Calculated properties

Within r2SCAN + SOC, CsTlSnS3 [P-1] is found to have a valence spin splitting of 0.00 meV, a valence spin splitting coefficient α of 0.00 eV Å, a conduction spin splitting of 0.00 meV and a conduction spin splitting coefficient α of 0.00 eV Å. C12H24S4 [P21] was studied in r2SCAN + SOC, where its valence spin splitting equals 1 meV and its conduction spin splitting equals 0.00 meV. Within r2SCAN + SOC, NaCuMgSe2 [P2/c] is found to have a valence spin splitting of 0.00 meV, a valence spin splitting coefficient α of 0.00 eV Å, a conduction spin splitting of 0.00 meV and a conduction spin splitting coefficient α of 0.00 eV Å. Within r2SCAN + SOC, monoclinic yttrium oxide is found to have a valence spin splitting of 0.00 meV, a valence spin splitting coefficient α of 0.00 eV Å, a conduction spin splitting of 0.00 meV and a conduction spin splitting coefficient α of 0.00 eV Å. Within r2SCAN + SOC, K2Ge2Se5 [P21/m] is found to have a valence spin splitting of 0.00 meV, a valence spin splitting coefficient α of 0.00 eV Å, a conduction spin splitting of 0.00 meV and a conduction spin splitting coefficient α of 0.00 eV Å. Within r2SCAN + SOC, (H3O)I·2H2O [Cc] is found to have a valence spin splitting of 0.00 meV and a conduction spin splitting of 0.00 meV. Sn5W8O22 [P63/m] was studied in r2SCAN + SOC, where its valence spin splitting equals 0.00 meV, its valence spin splitting coefficient α equals 0.00 eV Å, its conduction spin splitting equals 0.00 meV and its conduction spin splitting coefficient α equals 0.00 eV Å. Sr8ON4 [F-43m] was studied in r2SCAN + SOC, where its valence spin splitting equals 0.00 meV and its conduction spin splitting equals 0.00 meV.